Simulation summary

* gaseous WCp, name: (cyclopentadienyl)tungsten: binary-encounter-Bethe (BEB) theory on Hartree-Fock orbitals with an ωB97M-V threshold (remark: not checked against measurements; Hartree-Fock's electronic state may differ from DFT's; a ground state's spin is unsure; a structure keeps a stray imaginary mode) Maxwell-averaged electron ionisation rate coefficient ⟨σv⟩ at Te = 2 eV 2.9e-15 m³/s, Maxwell-averaged electron ionisation rate coefficient ⟨σv⟩ at Te = 3 eV 1.2e-14 m³/s, Maxwell-averaged electron ionisation rate coefficient ⟨σv⟩ at Te = 5 eV 4.6e-14 m³/s, Maxwell-averaged electron ionisation rate coefficient ⟨σv⟩ at Te = 10 eV 1.7e-13 m³/s